Task: estimate the HSE result for the O-Si pair (O_P–Si_Ga) in GaP (minimum-energy configuration at every charge state) (remark: not checked against measurements).
Answer: change in defect formation energy at -1.5% volumetric strain under hydrostatic deformation, charge state 0 -150 meV, change in defect formation energy at +1.5% volumetric strain under hydrostatic deformation, charge state 0 138 meV, change in defect formation energy at -2% biaxial strain in the (001) plane, most favorable orientation, charge state 0 -625 meV, change in defect formation energy at +2% biaxial strain in the (001) plane, most favorable orientation, charge state 0 24 meV, strain-induced shift in formation energy for the lowest-energy defect orientation, uniaxial stress along [110], -1% strain, q = 0 -168 meV and strain-induced shift in formation energy for the lowest-energy defect orientation, uniaxial stress along [110], +1% strain, q = 0 -16 meV

Q: What does HSE give for Ir in an interstitial position in GaN (minimum-energy configuration at every charge state) (remark: not checked against measurements)?
A: The E_f(strained) − E_f(unstrained) for q = +1 at EF = E_VBM, hydrostatic ΔV/V0 = -1.5% is 418 meV, the E_f(strained) − E_f(unstrained) for q = +1 at EF = E_VBM, hydrostatic ΔV/V0 = +1.5% is -403 meV, the change in defect formation energy at -2% biaxial strain in the (001) plane for charge state +1, with the Fermi level at the VBM is 765 meV, the change in defect formation energy at +2% biaxial strain in the (001) plane for charge state +1, with the Fermi level at the VBM is -596 meV, the formation energy at -1% strain under [100] uniaxial stress relative to the unstrained crystal, charge state +1, energetically most favourable orientation, Fermi level at the valence band maximum is 162 meV and the formation energy at +1% strain under [100] uniaxial stress relative to the unstrained crystal, charge state +1, energetically most favourable orientation, Fermi level at the valence band maximum is -94 meV.

Task: estimate the HSE result for Bi on Hf's site in monoclinic HfO2 (P21/c) (in its lowest form at each charge) (remark: not checked against measurements).
Answer: E_f(strained) − E_f(unstrained) for q = -1 at EF = E_VBM, hydrostatic ΔV/V0 = -1.5% 237 meV, E_f(strained) − E_f(unstrained) for q = -1 at EF = E_VBM, hydrostatic ΔV/V0 = +1.5% -233 meV, change in defect formation energy at -2% biaxial strain in the (001) plane for charge state -1, with the Fermi level at the VBM 469 meV, change in defect formation energy at +2% biaxial strain in the (001) plane for charge state -1, with the Fermi level at the VBM -441 meV, change in defect formation energy at -1% strain under uniaxial stress along [100], charge state -1, Fermi level at the VBM 103 meV and change in defect formation energy at +1% strain under uniaxial stress along [100], charge state -1, Fermi level at the VBM -108 meV

Q: What does HSE give for the vacancy-H pair (V_O–H_i) in cubic Sc2O3 (minimum-energy configuration at every charge state) (remark: not checked against measurements)?
A: The E_f(strained) − E_f(unstrained) for q = -1 at EF = E_VBM, hydrostatic ΔV/V0 = -1.5% is 45 meV, the E_f(strained) − E_f(unstrained) for q = -1 at EF = E_VBM, hydrostatic ΔV/V0 = +1.5% is -50 meV, the change in defect formation energy at -2% biaxial strain in the (001) plane, most favorable orientation, charge state -1, Fermi level at the VBM is -47 meV, the change in defect formation energy at +2% biaxial strain in the (001) plane, most favorable orientation, charge state -1, Fermi level at the VBM is -215 meV, the formation energy at -1% strain under [110] uniaxial stress relative to the unstrained crystal, charge state -1, energetically most favourable orientation, Fermi level at the valence band maximum is -13 meV and the formation energy at +1% strain under [110] uniaxial stress relative to the unstrained crystal, charge state -1, energetically most favourable orientation, Fermi level at the valence band maximum is -54 meV.

Q: What does HSE give for the Al-O pair (Al_Ga–O_i) in beta-Ga2O3 (No. 12) (minimum-energy configuration at every charge state) (remark: the supercell may bias an open shell's anisotropy; not checked against measurements)?
A: The E_f(strained) − E_f(unstrained) for q = +1 at EF = E_VBM, hydrostatic ΔV/V0 = -1.5% is 104 meV, the E_f(strained) − E_f(unstrained) for q = +1 at EF = E_VBM, hydrostatic ΔV/V0 = +1.5% is -102 meV, the change in defect formation energy at -2% biaxial strain in the (001) plane for charge state +1, with the Fermi level at the VBM is 207 meV, the change in defect formation energy at +2% biaxial strain in the (001) plane for charge state +1, with the Fermi level at the VBM is -65 meV, the change in defect formation energy at -1% strain under uniaxial stress along [100], charge state +1, Fermi level at the VBM is 3 meV and the change in defect formation energy at +1% strain under uniaxial stress along [100], charge state +1, Fermi level at the VBM is 0 meV.

Task: estimate the GGA-PBEsol result for substitutional Cr on the Al site in θ-CuAl2 (No. 140) (remark: not checked against measurements).
Answer: formation energy relative to the unstrained crystal at -1.5% hydrostatic volume strain -35 meV, formation energy relative to the unstrained crystal at +1.5% hydrostatic volume strain 33 meV, strain-induced change in formation energy, (001) biaxial strain of -2% -15 meV, strain-induced change in formation energy, (001) biaxial strain of +2% -32 meV, formation energy change ΔE_form (uniaxial stress ∥ [100], -1% strain) -3 meV and formation energy change ΔE_form (uniaxial stress ∥ [100], +1% strain) -4 meV

Task: estimate the HSE result for the Si-O pair (Si_Hf–O_i) in HfZrO4 (No. 7) (ordered alloy, ground-state structure in each charge state) (remark: not checked against measurements).
Answer: change in defect formation energy at -1.5% volumetric strain under hydrostatic deformation, charge state 0 79 meV, change in defect formation energy at +1.5% volumetric strain under hydrostatic deformation, charge state 0 -93 meV, formation enthalpy change of the defect in charge state 0 with -2% equibiaxial strain in the (001) plane 350 meV, formation enthalpy change of the defect in charge state 0 with +2% equibiaxial strain in the (001) plane -451 meV, strain-induced shift in formation energy for charge state q = 0, uniaxial stress along [100], ε = -1% 40 meV and strain-induced shift in formation energy for charge state q = 0, uniaxial stress along [100], ε = +1% -60 meV

Task: estimate the HSE result for substitutional Mn on the Si site in 3C-SiC (minimum-energy configuration at every charge state) (remark: not checked against measurements).
Answer: E_f(strained) − E_f(unstrained) for q = -1 at EF = E_VBM, hydrostatic ΔV/V0 = -1.5% 109 meV, E_f(strained) − E_f(unstrained) for q = -1 at EF = E_VBM, hydrostatic ΔV/V0 = +1.5% -110 meV, change in defect formation energy at -2% biaxial strain in the (001) plane, most favorable orientation, charge state -1, Fermi level at the VBM 2 meV, change in defect formation energy at +2% biaxial strain in the (001) plane, most favorable orientation, charge state -1, Fermi level at the VBM -519 meV, formation energy at -1% strain under [110] uniaxial stress relative to the unstrained crystal, charge state -1, energetically most favourable orientation, Fermi level at the valence band maximum -56 meV and formation energy at +1% strain under [110] uniaxial stress relative to the unstrained crystal, charge state -1, energetically most favourable orientation, Fermi level at the valence band maximum -137 meV

Task: estimate the HSE result for substitutional P on the O site in α-Al2O3 (No. 167) (minimum-energy configuration at every charge state) (remark: not checked against measurements).
Answer: E_f(strained) − E_f(unstrained) for q = -1 at EF = E_VBM, hydrostatic ΔV/V0 = -1.5% 472 meV, E_f(strained) − E_f(unstrained) for q = -1 at EF = E_VBM, hydrostatic ΔV/V0 = +1.5% -465 meV, change in defect formation energy at -2% biaxial strain in the (001) plane for charge state -1, with the Fermi level at the VBM 974 meV, change in defect formation energy at +2% biaxial strain in the (001) plane for charge state -1, with the Fermi level at the VBM -1180 meV, formation energy at -1% strain under [100] uniaxial stress relative to the unstrained crystal, charge state -1, energetically most favourable orientation, Fermi level at the valence band maximum 147 meV and formation energy at +1% strain under [100] uniaxial stress relative to the unstrained crystal, charge state -1, energetically most favourable orientation, Fermi level at the valence band maximum -222 meV

Task: estimate the HSE result for the As-N pair (As_Si–N_Si) in Si (minimum-energy configuration at every charge state).
Answer: change in defect formation energy at -1.5% volumetric strain under hydrostatic deformation, charge state 0 -179 meV, change in defect formation energy at +1.5% volumetric strain under hydrostatic deformation, charge state 0 169 meV, change in defect formation energy at -2% biaxial strain in the (001) plane, most favorable orientation, charge state 0 -332 meV, change in defect formation energy at +2% biaxial strain in the (001) plane, most favorable orientation, charge state 0 256 meV, strain-induced shift in formation energy for the lowest-energy defect orientation, uniaxial stress along [110], -1% strain, q = 0 -154 meV and strain-induced shift in formation energy for the lowest-energy defect orientation, uniaxial stress along [110], +1% strain, q = 0 -21 meV

Task: estimate the HSE result for substitutional Si on the In site in bixbyite In2O3 (No. 206) (minimum-energy configuration at every charge state) (remark: not checked against measurements).
Answer: E_f(strained) − E_f(unstrained) for q = +1 at EF = E_VBM, hydrostatic ΔV/V0 = -1.5% -259 meV, E_f(strained) − E_f(unstrained) for q = +1 at EF = E_VBM, hydrostatic ΔV/V0 = +1.5% 245 meV, change in defect formation energy at -2% biaxial strain in the (001) plane, most favorable orientation, charge state +1, Fermi level at the VBM -314 meV, change in defect formation energy at +2% biaxial strain in the (001) plane, most favorable orientation, charge state +1, Fermi level at the VBM 362 meV, formation energy at -1% strain under [110] uniaxial stress relative to the unstrained crystal, charge state +1, energetically most favourable orientation, Fermi level at the valence band maximum -76 meV and formation energy at +1% strain under [110] uniaxial stress relative to the unstrained crystal, charge state +1, energetically most favourable orientation, Fermi level at the valence band maximum 36 meV

Task: estimate the HSE result for the C-vacancy pair (C_N–V_N) in c-BN (minimum-energy configuration at every charge state) (remark: not checked against measurements).
Answer: E_f(strained) − E_f(unstrained) for q = +1 at EF = E_VBM, hydrostatic ΔV/V0 = -1.5% 134 meV, E_f(strained) − E_f(unstrained) for q = +1 at EF = E_VBM, hydrostatic ΔV/V0 = +1.5% -141 meV, change in defect formation energy at -2% biaxial strain in the (001) plane, most favorable orientation, charge state +1, Fermi level at the VBM 253 meV, change in defect formation energy at +2% biaxial strain in the (001) plane, most favorable orientation, charge state +1, Fermi level at the VBM -188 meV, formation energy at -1% strain under [110] uniaxial stress relative to the unstrained crystal, charge state +1, energetically most favourable orientation, Fermi level at the valence band maximum 82 meV and formation energy at +1% strain under [110] uniaxial stress relative to the unstrained crystal, charge state +1, energetically most favourable orientation, Fermi level at the valence band maximum -43 meV